Simulation summary

## monoclinic Ca5MgS6 [C2/m, monoclinic], neutral Ca-site vacancy (site 1 of 3), 36-atom cell, from the pure elements
SevenNet-0 (machine-learned potential) results
formation energy: 5.75 eV

## rhombohedral TiTaCN [R3m, rhombohedral], neutral C-site vacancy, 28-atom cell, from the pure elements
PET-MAD-S 1.6 (machine-learned potential) results
formation energy: 1.25 eV

## tetragonal Rb2PdAgF6 [I4/mmm, tetragonal], neutral interstitial Rb, 30-atom cell, from the pure elements
DFT (PBEsol) results
formation energy: 0.58 eV

## Hf2Pt3S7Se3, neutral Se vacancy (site 1 of 3) in a sheet, 30-atom cell, from the pure elements
DFT (PBEsol) results
formation energy: 2.64 eV

## orthorhombic Hf2TaMoSi2 [Pmc21, orthorhombic], neutral Mo-on-Hf antisite (9-fold site), 24-atom cell, from the pure elements
MS-B86bl results
remark: doubtful: it includes the strain energy of another functional's geometry
formation energy: 1.84 eV

## tetragonal Rh4Cu5 [I4/mmm, tetragonal], neutral N in an interstitial position, 27-atom cell, Rh-rich
r2SCAN meta-GGA results
formation energy: 1.10 eV

## monoclinic Sc6Sb5Se [C2/m, monoclinic], neutral Sb-site vacancy (site 1 of 3), 36-atom cell, from the pure elements
r2SCAN meta-GGA results
formation energy: 3.37 eV

## trigonal Fe2Co2PtNi [P3m1, trigonal], neutral Ni-on-Co antisite (11-fold site), 36-atom cell, from the pure elements
r2SCAN+rVV10 results
formation energy: -0.21 eV

## Ti3Nb3Ge4 [Amm2], neutral Ge vacancy (site 2 of 3), 40-atom cell, from the pure elements
HSE06 hybrid DFT results
remark: doubtful: it includes the strain energy of another functional's geometry
formation energy: 3.29 eV

## orthorhombic ordered Cs0.5Na0.5C [Pbcm, orthorhombic], neutral C-site vacancy (5-fold site), 32-atom cell, from the pure elements
r2SCAN meta-GGA results
remark: doubtful: a label or description may not fit the structure that was computed
formation energy: 3.54 eV

## Nb3Se2, neutral Nb-site vacancy (10-fold site) in a sheet, 45-atom cell, Nb-rich
r2SCAN meta-GGA results
remark: doubtful
formation energy: 2.07 eV

## tetragonal UAsS [P4/nmm, tetragonal], neutral As-site vacancy, 24-atom cell, from the pure elements
SevenNet-0 (machine-learned potential) results
formation energy: 1.13 eV

## tetragonal Ca2Ir3PdGe4 [P-4m2, tetragonal], neutral B in an interstitial position, 30-atom cell, from the pure elements
rev-vdW-DF2 results
remark: doubtful: it includes the strain energy of another functional's geometry
formation energy: 1.14 eV

## monoclinic HfZrS3Te [P2/m, monoclinic], neutral S-on-Te antisite, 24-atom cell, from the pure elements
optB88-vdW results
remark: doubtful: it includes the strain energy of another functional's geometry
formation energy: -1.36 eV

## rhombohedral discandium carbide (Sc2C) [R-3m, rhombohedral], neutral interstitial Sc, 36-atom cell, Sc-rich
SevenNet-l3i5 (machine-learned potential) results
formation energy: 3.85 eV

## MgLa2CBi [P4/mmm], neutral B interstitial, 40-atom cell, from the pure elements
HSE06 hybrid DFT results
remark: doubtful: it includes the strain energy of another functional's geometry
formation energy: 2.27 eV

## Y3PBi2 [P-3m1], neutral Y vacancy (next to 3 Bi and 3 P), 24-atom cell, from the pure elements
PET-MAD-S 1.6 (machine-learned potential) results
formation energy: 4.39 eV

## orthorhombic Hf4SiN2 [Cmcm, orthorhombic], neutral interstitial Hf, 42-atom cell, from the pure elements
SG4 results
remark: doubtful: it includes the strain energy of another functional's geometry
formation energy: 7.03 eV

## orthorhombic Mn3FePt2Ni6 [Pmm2, orthorhombic], neutral Mn-on-Ni antisite (site 3 of 3), 24-atom cell, from the pure elements
DFT (PBEsol) results
remark: doubtful
formation energy: -0.23 eV

## tetragonal Ba3Ir4In4 [I-42m, tetragonal], neutral N in an interstitial position, 33-atom cell, from the pure elements
r2SCAN+SOC results
remark: doubtful: it includes the strain energy of another functional's geometry
formation energy: 0.42 eV

## Al3B2N5 [R3m], neutral N vacancy (site 2 of 5), 40-atom cell, from the pure elements
DFT (PBEsol) results
formation energy: 4.22 eV

## tetragonal MnCoZn2 [P4mm, tetragonal], neutral Zn-on-Mn antisite, 32-atom cell, from the pure elements
SevenNet-0 (machine-learned potential) results
formation energy: -0.12 eV

## tetragonal Sr2ScIr4Ge3 [P-4m2, tetragonal], neutral interstitial Ir, 30-atom cell, from the pure elements
PET-MAD-S 1.6 (machine-learned potential) results
formation energy: 1.67 eV

## cubic ordered W0.875Mo0.125 [Im-3m, cubic], neutral W-on-Mo antisite, 32-atom cell, Mo-rich
r2SCAN+SOC results
remark: doubtful: it includes the strain energy of another functional's geometry
formation energy: -0.01 eV

## monoclinic TaNb4Ge3 [C2/c, monoclinic], neutral Nb-on-Ta antisite, 32-atom cell, from the pure elements
PET-MAD-S 1.6 (machine-learned potential) results
formation energy: -0.17 eV

## triclinic Al6PAsSb4 [P1, triclinic], neutral Al-on-P antisite, 48-atom cell, from the pure elements
HSE06 hybrid DFT results
remark: doubtful: it includes the strain energy of another functional's geometry
formation energy: 3.43 eV

## trigonal CsRhSe2 [P-3m1, trigonal], neutral interstitial Rh, 36-atom cell, from the pure elements
vdW-DF-cx results
remark: doubtful: it includes the strain energy of another functional's geometry
formation energy: 2.62 eV

## monoclinic YScTl2Te4 [P2/m, monoclinic], neutral Tl-on-Y antisite, 32-atom cell, from the pure elements
HSE06 hybrid DFT results
remark: doubtful: it includes the strain energy of another functional's geometry
formation energy: 4.67 eV

## tetragonal ordered MgS0.5Te0.5 [I-42d, tetragonal], neutral Te-on-S antisite, 32-atom cell, from the pure elements
HSE06 hybrid DFT results
formation energy: 1.22 eV

## orthorhombic Sc4InAlN6 [Pmm2, orthorhombic], neutral N-site vacancy (site 4 of 6), 48-atom cell, from the pure elements
r2SCAN meta-GGA results
formation energy: 2.92 eV

## monoclinic Zr2PtNiGe4 [Pm, monoclinic], neutral Pt-site vacancy, 32-atom cell, from the pure elements
DFT (PBEsol) results
remark: doubtful: the cell, or its vacuum, may be too small for this result
formation energy: 1.64 eV

## rhombohedral Ga2Al5As7 [R3m, rhombohedral], neutral Al-on-Ga antisite (site 1 of 2), 42-atom cell, from the pure elements
PET-OMat-S (machine-learned potential) results
formation energy: -0.29 eV